DFT results

Pb<sub>2</sub>HgO<sub>2</sub>Cl<sub>2</sub> [C2/m] ((010) biaxial strain, ε = +1.2%) was studied in DSH, where its calculated smallest direct gap equals 4.117 eV and its median energy of the optical transitions equals 8.056 eV.